Computed values

formula; system; theory; remark; short lattice constant of the pseudocubic cell [Å]; intermediate pseudocubic lattice parameter [Å]; longest pseudocubic lattice parameter [Å]
P21/c monoclinic ZrO₂ doped with Ge on 12.5% of cation sites, dopants filling adjacent cation planes in turn, planes normal to b of the polar phase; variable-cell relaxation to zero stress, Zr₂₈Ge₄O₆₄ supercell; LDA; "not checked against measurements; the monoclinic phase is strongly distorted"; 5.044; 5.084; 5.298
HfO₂ in the tetragonal P42/nmc structure with Lu replacing 18.8% of the cations, charge-balanced by vacancies on 4.69% of the O sites; stress-free, Hf₂₆Lu₆O₆₁ SQS supercell, one configuration; HSE06; "not checked against measurements; the tetragonal cell is distorted, and is tetragonal only on average; nearer to cubic than to tetragonal"; 5.112; 5.115; 5.116
ZrO₂:Al,Mo (12.5 and 6.25 cat%, respectively) in the monoclinic P21/c phase; stress-free, Zr₂₆Al₄Mo₂O₆₄ SQS supercell, one configuration; r²SCAN; "not checked against measurements; the monoclinic phase is strongly distorted"; 5.101; 5.112; 5.360
Si:ZrO₂ (monoclinic P21/c, 12.5% cation substitution, dopants clustered on adjacent sites); variable-cell relaxation to zero stress, Zr₂₈Si₄O₆₄ supercell; PBEsol; "not checked against measurements; the monoclinic phase is strongly distorted"; 5.086; 5.106; 5.357
tetragonal (P42/nmc) Hf₀.₅Zr₀.₅O₂ doped with Al on 6.25% of the cation sites, with compensating vacancies on 1.56% and uncompensated vacancies on 1.56% of the O sites; stress-free, Hf₁₅Zr₁₅Al₂O₆₂ SQS supercell, one configuration; r²SCAN; "not checked against measurements; the tetragonal cell has distorted in this method"; 5.060; 5.061; 5.197
antipolar orthorhombic (Pbca) Hf₀.₅Zr₀.₅O₂ doped with 6.25 cat.% Sc, charge-compensated by oxygen vacancies on 1.56% of the O sites; in-plane lattice fixed to the polar phase's (001) plane at +3% biaxial strain, most stable orientation of this phase, one Hf₁₅Zr₁₅Sc₂O₆₃ special quasirandom structure; LDA; not checked against measurements; 4.847; 5.146; 5.343
tetragonal (P42/nmc) ZrO₂ co-doped with 6.25 at.% Al and 6.25 at.% Ta (cation basis); in-plane lattice fixed to the polar phase's (001) plane at 0% biaxial strain, most stable orientation of this phase, one Zr₂₈Al₂Ta₂O₆₄ special quasirandom structure; r²SCAN+rVV10; "not checked against measurements; the tetragonal cell is distorted, and is tetragonal only on average"; 5.019; 5.067; 5.273
erbium-doped ZrO₂, monoclinic P21/c polymorph, 6.25% cation-site substitution, 1.56% of O sites vacant as compensation; in-plane lattice fixed to the polar phase's (001) plane at +2% biaxial strain, most stable orientation of this phase, one Zr₃₀Er₂O₆₃ special quasirandom structure; r²SCAN; not checked against measurements; 5.188; 5.191; 5.400